Calculated properties

We ran optB86b-vdW on r²SCAN geometries on an indium dopant on a silicon site in cubic Ni3Si in Pm-3m (rich limits from the elemental reference phases or the onset of spontaneous vacancy formation, neglecting secondary compound phases) (remark: not checked against measurements) and found that its dissolution energy of In from bulk In (Ni-rich) is 0.12 eV and its dissolution energy of In from bulk In (Si-rich) is 1.93 eV.

We ran rev-vdW-DF2 on the reaction W(CH3)6(g) + 3 chd(g) → W(s) + 3 C6H6(g) + 6 CH4(g) (chd: 1,3-cyclohexadiene) (remark: this method missed its lab check, putting depositions too far uphill) and found that its reaction energy (electronic) is -7.80 eV, its reaction free energy ΔG(T = 200 °C, pi = 1 bar for each gas) is -10.85 eV, its reaction free energy ΔG(T = 300 °C, pi = 1 bar for each gas) is -11.45 eV and its reaction free energy ΔG(T = 400 °C, pi = 1 bar for each gas) is -12.03 eV.

When thermal ALD of CuAl on Al/Cu-terminated η2-CuAl(001) (axes b < c < a) from Cu(hfac)(cod), then AlCl3, then H2 (doses: 10 Pa for 2 s then 100 Pa for 10 s then 100 Pa for 10 s, with 5 s purges, cod: 1,5-cyclooctadiene, hfac: hexafluoroacetylacetonate) is calculated with a mean-field microkinetic model on RPBE//rev-vdW-DF2 (worse than guessing on published processes) (remark: this model missed its lab check; the precursor already loosens a ligand as it lands; the model has no sink for the precursor's carbon, so any that stays limits growth; saturation is unsure, as dense layers rebuild the surface; no growth of CuAl, with solid Al2O3 favoured; that may be false, as this functional puts deposition too far uphill; not yet steady), the net per-cycle Al growth at 200 °C is -0.018 atoms/nm² and the net per-cycle Cu growth at 200 °C is -0.018 atoms/nm².

When Au migration by the vacancy mechanism in RuAl in Pm-3m (starting from Au on Al's site and a vacancy of Al, whose lowest pair has Au moved to Ru's site) is calculated with RPBE on r²SCAN geometries (remark: not checked against measurements; a structure wasn't relaxed in its final electronic state; the lowest pair isn't fully relaxed; a lower, disordered structure isn't counted; an upper bound; activation energies built on it missed their lab check), the activation energy for migration in three dimensions is 3.12 eV and the maximum saddle-point energy of the dopant-moving jumps, with the lowest dopant–vacancy pair as zero is 1.02 eV.

We ran rev-vdW-DF2 on a bilayer of GaSe-type Ga2SSe (Se-Ga-Ga-S from the bottom) on PtSe2 in AbC AbbA stacking (sites labeled bottom to top, uppercase for anions and lowercase for cations, strained to the same lattice parameter) (remark: not checked against measurements; sensitive to the choice of valence shells) and found that its interlayer gap Δz between the interfacial atomic planes is 3.036 Å.

We ran RPBE//rev-vdW-DF2 on Ru(Me-amd)2(CO)2 adsorbed on Ru(10-15) precovered with 5.9 NH per nm² (1.69 nm² cell, Me-amd: N,N'-dimethylacetamidinate) (remark: the same calculation in rev-vdW-DF2 missed its lab check on clean surfaces; the layer rearranges into a higher form than its reference, and a lower one may exist; an adsorbed state may be short-lived; the search may have missed a lower arrangement of the layer) and found that its adsorption energy difference from the bare surface (positive if weaker) is 3.19 eV.

When Sn on Zn's site in MgZnSe2 in P-4m2 (an ordered alloy) is calculated with DD-RSH-CAM, the free-to-bound emission linewidth at 300 K (electron capture in charge state +2) is 0.44 eV.

When the zinc–vacancy complex (Zn_Al–V_Al) in wurtzite AlN (N↑ − N↓ equivalent to 2 μB at q = 0 and 3 μB at q = -1) is calculated with DD-r²SCAN (remark: the spin is unsure; may be a broken-symmetry spin state; such values missed their lab check), the vertical photoluminescence energy for electron capture at charge 0 is 3.92 eV, the vertical optical transition energy for electron ionization at q = -1 is 5.22 eV, the vertical emission energy for recombination of a valence band hole with the defect in charge state -1 is 1.42 eV and the E_abs for hole photoemission to the valence band from q = 0 (vertical) is 2.72 eV.

When a Zn atom (bonded to 5 O at 1.98 to 2.17 Å) in amorphous In-Zn mixed oxide with a molar In-to-Zn ratio of 1:1 (undefected host, quenched structure no. 6) is calculated with DFT-r2SCAN (remark: such values missed their lab check; a learned potential made the glass), the ⁶⁷Zn NMR quadrupolar coupling parameter C_Q is 21.4 MHz and the asymmetry parameter η of the electric field gradient tensor is 0.18.

When C substituting for Si close to the interface between SiO2 and 4H-SiC(1-100) (layer: amorphous SiO2, distance from interface 1: 5.8 Å, bonded atoms: 4 O) is calculated with TASK (remark: one site in one model; includes a wider rearrangement of the stack; not converged with the cell's size; its depth differs with its charge; the same calculation in HSE06 missed its lab check), the spacing of the (q/q−1) and (q+1/q) charge transition levels, U_eff = ε(q/q−1) − ε(q+1/q), at q = 0 is 5.14 eV.

We ran ωB97M-V with measured sublimation enthalpies on the reaction 1/2 [Cu(iPr-amd)]2(g) + 1/4 [Al(CH3)3]2(g) → Cu(s) + 1/2 Al(iPr-amd)(CH3)2(g) + 1/2 CH3CH(CH3)NC(CH3)NC(CH3)CH3(g) + 1/2 CH4(g) (iPr-amd: N,N'-diisopropylacetamidinate) (remark: this method missed its lab check) and found that its reaction enthalpy ΔH at T = 298 K is -0.85 eV.

We ran r²SCAN+rVV10 on a bilayer of H-WSeTe (Te-W-Se from the bottom) on H-WSeTe (Se-W-Te from the bottom) with its upper layer shifted 7/12 of the cell's long diagonal from AbA AcA stacking (sites lettered from the bottom, anions in capitals, AbA BaB is at 1/3) (remark: not checked against measurements) and found that its ΔE_tot w.r.t. AbA BaB stacking is 43.26 meV per unit cell and its interlayer gap Δz between the interfacial atomic planes is 3.864 Å.

We ran HSE06 ΔSCF on r²SCAN geometries on Al on Si's site next to O on C's site in 4H-SiC in P63mc (4H polytype, charge -1, on the Si site with 4 C at 1.88 to 1.89 Å and the C site with 4 Si at 1.88 to 1.90 Å, atom: Si with 1 O at 1.75 Å and 3 C at 1.86 to 1.89 Å, 1.8 Å from the defect) (remark: such values missed their lab check; the frozen core may make Si's shifts 10 to 20% too large) and found that its Si 2p core-level shift relative to the same site in the perfect crystal is 0.45 eV and its Si 2p core-level binding energy shift relative to the average over Si sites in the perfect crystal is 0.43 eV.

When the band of the bend of OH bonded to two Zn (mixed with the bend of OH bonded to Ga; the higher in wavenumber of 2 such; one mode per cell) at the reacting site before the step O-H* + O-SiH2(NEt2)* → (O)2SiH2* + HNEt2 (earlier: SiH2(NEt2)2 binds at O-H and loses NEt2 as HNEt2) on a-InGaZnO4 (6.9 OH/nm²) (cell covering 1.2 square nanometres) is calculated with DFT-PBEsol (remark: not checked against measurements; one small patch, and a learned potential made the glass; rough, from few k-points), the IR intensity per cell summed over both in-plane directions is 280 km/mol.

When the reaction S(g) → S(surface) on initially bare Si(100), with buckled dimers (p(2×2)), after adsorbing 3.4 S per nm² (1.18 nm² cell) is calculated with HSE06//r²SCAN+rVV10 (remark: r2SCAN+rVV10 missed its lab check on metals; a rebuilt layer, which a real surface needn't reach), the mean ΔE_rxn from zero up to this coverage is -4.62 eV.

When layered hexagonal (held flat) Zn0.67Mg0.33O with La on 4.17% of the cation sites and compensating vacancies on 2.08% of the cation sites (stress-free, one quasi-random Zn29Mg16La2O48 cell) is calculated with r²SCAN+rVV10 (remark: not checked against measurements), the ΔE vs. wurtzite (B4) is 36.7 meV per formula unit.

We ran DFT-r2SCAN on an H atom (of a hydroxyl; nearest O at 1.003 and 1.73 Å; its O has Ga at 1.88 Å (which has 4 O), Ga at 1.90 Å (4 O)) at interstitial H (charge +1; as a hydroxyl; nearest metals Ga at 2.4 Å, Ga at 2.5 Å, Zn at 2.8 Å, Zn at 2.8 Å and Ga at 3.0 Å) in amorphous Ga-Zn oxide (Ga:Zn = 1:1) (remark: such values missed their lab check, which had only other elements; a learned potential made the glass) and found that its electric quadrupole coupling constant C_Q of the ²H nucleus is 0.188 MHz and its asymmetry parameter η of the electric field gradient tensor is 0.14.

We ran r²SCAN+rVV10 on wurtzite-type AlN with boron substituted on 16.7% and lutetium on 16.7% of the cation sites (unstressed, disorder represented by a single Al32B8Lu8N48 quasirandom cell) and found that its ⟨u⟩ is 0.3880.

We ran r²SCAN+rVV10 on an O atom (bonded to C, and to Hf of the surface) of intact adsorbed HCOOH on hydroxylated (001) face of monoclinic-phase HfO2 bearing 7.6 bridging OH groups per square nanometer (0.95 nm⁻² coverage) (remark: at best metastable, as a reacted form is lower) and found that its oxygen–carbon bond length is 1.24 Å, its oxygen–hafnium bond distance to the surface is 2.32 Å and its perpendicular height above the outermost heavy atom of the adsorbate-free substrate is 0.9 Å.

We ran TASK on a Si dangling bond (backed by two Si and one Ge, a model of the Pb1 centre) with added O near the interface of SiO2 on Si0.75Ge0.25(001) with the in-plane lattice parameter of the Si0.75Ge0.25 fixed to that of Si (d_int = 1.0 Å (in Si0.75Ge0.25, from interface #1)) (remark: one site in one model; shallow levels aren't counted; a lower structure may be missing; the passivant also bonds to other atoms; its rebonding leaves an atom further out short of a bond; its depth differs with its charge) and found that its most stable defect charge state with the Fermi energy at the valence-band maximum of Si0.75Ge0.25 is 0.00 e and its stable charge state at the CBM of Si0.75Ge0.25 is -1 e.

When (Zn, Si) co-doped layered hexagonal GaN with 16.7% Zn and 16.7% Si on the cation sites, layers held flat (in-plane lattice fixed to that of wurtzite (0001) at 0% biaxial strain, one Ga32Zn8Si8N48 special quasirandom structure) is calculated with r²SCAN+rVV10, the cell volume per cation is 21.71 Å^3, the ratio of the c to the a lattice parameter is 1.607 and the in-plane film stress, averaged over the two in-plane directions (tensile > 0) is -15.4 GPa.

We ran LAK with a full core hole on r²SCAN geometries on an O atom (neighbours Zn at 1.88 Å (which has 3 O), Zn at 1.95 Å (5 O), Zn at 2.03 Å (4 O), In at 2.18 Å (5 O)) in amorphous InGaZnO_x (In/Ga/Zn molar ratio 5/1/6) (defect-free quenched configuration #5, spectral broadening 1 eV, measured ZnO peak used as the energy calibration standard) (remark: not checked against measurements; a learned potential made the glass) and found that its X-ray absorption cross-section σ at O K-edge peak 1 of 5 is 0.61 Mb, its X-ray absorption cross-section σ at the 2nd of 5 O K-edge peaks is 0.88 Mb, its O K-edge XANES peak cross-section (peak 3 of 5) is 0.84 Mb, its photoabsorption cross-section σ at O K-edge peak 4 of 5 is 0.46 Mb and its photoabsorption cross-section σ at O K-edge peak 5 of 5 is 0.41 Mb.

When an NbOI2-type monolayer of NbOI2 (at +2% strain along the halogen-bridged axis with the other axis held, uniform polarization reversal at fixed lattice) is calculated with DFT-PBEsol (remark: not checked against measurements), the polarization reversal barrier is 0.17 meV per 8-atom cell.

We ran r²SCAN+rVV10 + harmonic transition-state theory on rescaled r²SCAN geometries and vibrations on boron hopping between interstitial positions in hexagonal Hf in P63/mmc (in the (001) plane, along the fastest direction, B2H6 and H2 at 1 bar each, hypothetical dilute solid solution with no compound phases) (remark: the same calculation in r2SCAN missed its lab check on diffusivities; beyond the dilute limit, so only a formal value) and found that its log10 P (permeability in atoms/m/s, T = 100 °C) is 10.0, its log10 P (permeability in atoms/m/s, T = 400 °C) is 18.1 and its log10 P (permeability in atoms/m/s, T = 800 °C) is 22.0.